DFT results

[DFT-PBEsol] cubic Ta₇Ag (Im3̄m): reflectivity at 589 nm = 64.36 %, optical constant n at 193 nm = 1.221
[vdW-DF3-opt2] SrOs2O6 (P-31m), (10-11) surface, 13.6 Å film: vacuum work function = 4.51 eV
[GW (G0W0@PBE)] trigonal In₂GaAl₃As₆ (P31m), point defect In_Al×, 36-atom cell: computed maximum gap around the Fermi energy = 1.350 eV, computed E_gap (HOMO-LUMO) = 1.350 eV
[DFT-PBEsol] orthorhombic CsRbC₂O₂ (Cmcm): formation energy from the elements = -0.87 eV per atom
[DFT-PBEsol] rhombohedral MgZn₆Te₇ (R3m), point defect V_Te× (site 3 of 7), 42-atom cell: average outward movement of the atoms coordinating the defect site = -0.387 Å, largest atomic shift in the host crystal = 0.923 Å
[HISS] tetragonal TiRu₅Si₄(101) surface (P4/mmm), 11.5 Å film: DOS within ~0.2 eV of E_F = 0.256 states/eV per atom
[DFT-HSE06] Rb2NbO3F, (100) film, about 10 Å thick, with Cs for the outermost Rb: computed band gap = 1.76 eV
[r²SCAN+D3(BJ)-ATM] Hf3Zr2S6Se4 (P3m1), neutral O interstitial, 45-atom cell, from the pure elements (remark: doubtful: it includes the strain energy of another functional's geometry): formation energy E_f = -1.59 eV
[DFT-HSE06] tetragonal Na₂AgAsS₄(100) surface (I4̄), 10.5 Å film: computed band gap = 2.69 eV
[DFT-PBEsol] Hf4ZrCN4 (I4mm), neutral C interstitial, 50-atom cell: DOS within ~0.4 eV of E_F = 0.257 states/eV per atom
[DFT-r2SCAN] monoclinic GaAlSSe₂ (Cc): mean nearest-neighbour (NN) distance of selenium for a coordination number of 3 = 2.442 Å
[DFT-r2SCAN] triclinic Ba₂Sb₂As₃P (P1): density ρ = 5.393 g cm⁻³, mean distance to the closest neighbouring atom = 2.674 Å, lattice parameter a = 6.267 Å, lattice parameter b = 6.525 Å, unit-cell edge length c = 6.529 Å, mean nearest-neighbour (NN) distance of arsenic for a coordination number of 2 = 2.536 Å
[rev-vdW-DF2] monoclinic GeAs₂Te₄ (C2/m): volume = 27.8 Å3/atom
[DFT-PBEsol] Au3In4Sb2 (Immm): formation energy from the elements = -0.15 eV per atom
[WC] cubic Ag₃BiO₄ (P4̄3n): DOS within ~0.4 eV of E_F = 0.461 states/eV per atom
[DFT-HSE06] orthorhombic Mg₅Zn₂In (Fmmm): DOS within ~0.4 eV of E_F = 0.341 states/eV per atom
[DFT-r2SCAN] monoclinic MgGa₅ (C2/m), point defect Mg_Ga× (site 1 of 3), 36-atom cell, Mg-rich: formation energy E_f = -0.32 eV
[PET-MAD-S 1.6 (machine-learned potential)] tetragonal Hf₄RuRh₃ (I4/mmm): volume = 17.2 Å3/atom
[PET-MAD-S 1.6 (machine-learned potential)] BaPd2Al5 (Immm), (010) surface, 18.3 Å film: surface formation energy = 1.22 J m-2
[SevenNet-l3i5 (machine-learned potential)] trigonal InSnSb (P3m1) (remark: without LO-TO splitting): highest-frequency Γ mode without LO–TO splitting = 110 1/cm
[DFT-PBEsol] tetragonal NbPd₅Zn (P4/mmm): DOS within ~0.4 eV of E_F = 0.284 states/eV per atom
[DFT-r2SCAN] monoclinic Ca₂Cu₂Ga (C2/c): min. internuclear distance = 2.531 Å
[HSEsol] orthorhombic RbInPo(001) surface (Cmcm), 5.5 Å film (remark: doubtful: this k-mesh is coarse for a metal): E_vac − E_CBM = 2.31 eV
[DFT (LDA)] orthorhombic Pb₃O₄(100) surface (Pbam), 6.8 Å film: ionisation energy = 6.67 eV
[r²SCAN+D3(BJ)-ATM] hexagonal Y₃InO (P6₃/mmc), point defect Se_O, 1 in 6: substitution energy = 4.37 eV
[DFT-PBEsol] hexagonal IrCo (P6̄m2): computed band gap = 0.00 eV
[HSE03] monoclinic In₃AsS₃(010) surface (Cm), 6.1 Å film: computed band gap = 1.71 eV
[TM] tetragonal CoSn₂ (I4/mcm), point defect Nb_Sn, 25% Nb: DOS within ~0.4 eV of E_F = 0.688 states/eV per atom
[DFT-HSE06] Ti2Pt3Cu3 (R32), (10-10) surface, 10.1 Å film (remark: doubtful: it includes the strain energy of another functional's geometry): surface formation energy = 2.01 J m-2
[MACE-MPA-0 (machine-learned potential)] Y2Ag2Te3Se (P-3m1): elastic stiffness coefficient c44 = 14.25 GPa, highest zone-center phonon frequency of the computed cell = 165.9 1/cm, excess enthalpy over a mechanical mixture of P3̄m1 YAgSe₂ and P3̄m1 YAgTe₂ = 6.508 meV per atom, ν (Hill average) = 0.337, polycrystalline longitudinal sound velocity = 3.379 km s⁻¹, aggregate shear-wave velocity V_S = 1.674 km s⁻¹
[r²SCAN+D3(BJ)] Hf3Ir2Au3 (P-62m), neutral Hf-on-Ir antisite, 24-atom cell (remark: doubtful): DOS within ~0.4 eV of E_F = 0.537 states/eV per atom
[MACE-MPA-0 (machine-learned potential)] Cd4Zn3S7 (Imm2), P substituting for S (site 4 of 7), 1 in 14: substitution energy = 1.49 eV